PBE+U predicts that monoclinic Mg$_{2}$Cr$_{3}$FeO$_{8}$ (space group #12) has a formation energy of -2.5 eV/atom. LDA predicts that monoclinic Pd$_{2}$Ni$_{5}$ (space group #12) (ferromagnetic order) (remark: doubtful: it includes the strain energy of another functional's geometry) has a formation energy of 0.1 eV/atom. PBE predicts that tetragonal Hf$_{2}$ZrTiO$_{8}$ (space group #111) has a formation energy of -3.4 eV/atom. WC gives PbCaTi2O6 (space group I-42m) (remark: doubtful: it includes the strain energy of another functional's geometry) a formation energy of -3.0 eV/atom. revPBE predicts that cubic PbSrTi$_{2}$O$_{6}$ (space group #225) (remark: doubtful: it includes the strain energy of another functional's geometry) has a formation energy of -2.5 eV/atom. PBE predicts that orthorhombic TaSbO$_{5}$ (space group #63) has a formation energy of -1.9 eV/atom. RPBE gives W2PdNi (space group Pmmm) (remark: doubtful: it includes the strain energy of another functional's geometry) a formation energy of 0.1 eV/atom. PBEsol predicts that orthorhombic GaAlPSb (space group #25) has a formation energy of -0.2 eV/atom. PET-OMat-S (machine-learned potential) predicts that trigonal BeZnSeTe (space group #156) has a formation energy of -0.6 eV/atom. PBE gives orthorhombic LaYCo$_{2}$Ge$_{4}$ (space group #71) a formation energy of -0.7 eV/atom. PW91 gives hexagonal In$_{2}$GaAlO$_{6}$ (space group #187) (remark: doubtful: it includes the strain energy of another functional's geometry) a formation energy of -2.0 eV/atom. PBE predicts that hexagonal Ba$_{3}$V$_{3}$Tl$_{2}$ (space group #194) has a formation energy of 0.4 eV/atom. LDA predicts that tetragonal TiVO$_{4}$ (space group #119) (starting structure Pmn2_1) has a formation energy of -3.1 eV/atom. r2SCAN gives orthorhombic ZrTaNbN$_{3}$ (space group #44) a formation energy of -1.4 eV/atom. MACE-MPA-0 (machine-learned potential) gives trigonal LiCrAsBr (space group #156) a formation energy of -0.6 eV/atom. PBE+U predicts that LiEuP (space group Pnma) has a formation energy of -1.0 eV/atom. PET-OMAD-S (machine-learned potential) gives tetragonal ZrTaC$_{2}$ (space group #123) a formation energy of -0.9 eV/atom. PBE gives hexagonal SiGe (space group #194) a formation energy of 0.4 eV/atom. PBE predicts that RhCoNi2 (space group C2/m) (remark: doubtful: it includes the strain energy of another functional's geometry) has a formation energy of 0.1 eV/atom. PET-MAD-S 1.6 (machine-learned potential) predicts that trigonal In$_{3}$P$_{2}$As (space group #156) has a formation energy of -0.4 eV/atom. As measured, ZnS (phase not stated) has a formation enthalpy of -205.98 kJ/mol (298.15 K). PW91 predicts that 18R-ZnS (R3m configuration 1 prior to optimization) (remark: doubtful: it includes the strain energy of another functional's geometry) has a formation energy of -0.8 eV/atom. MACE-MPA-0+D3(BJ) (machine-learned potential) gives stannite Cu2HgSiTe4 (space group I-42m) a formation energy of 0.0 eV/atom. PBEsol predicts that Sr2FeSeO6 (space group Fm-3m) has a formation energy of -1.9 eV/atom. PBEsol predicts that PrBi2O4Cl (space group P4/mmm) has a formation energy of -2.0 eV/atom.